At the GGA-PBE level, zinc-blende copper(I) bromide (biaxial ε_∥ = +1%, (111) plane) (remark: doubtful) shows a strain normal to the (111) plane of -0.971 %.
At the PBE0 level, Pb₃ZrTi₂O₉ (No. 99) ([001] axis strained uniaxially by +1.6%) shows a computed smallest direct gap of 4.592 eV.
At the GGA-PBEsol level, TiSi3C4 (P3m1) shows a lattice constant a of 3.135 Å, a lattice constant c of 10.31 Å, a density of 3.408 g/cm³ and a mean distance to the nearest neighbour of 1.901 Å.
At the AM05 level, ordered BaTi₀.₅Zr₀.₅O₃ (No. 123) shows a mean electron effective mass of 0.60 m_e.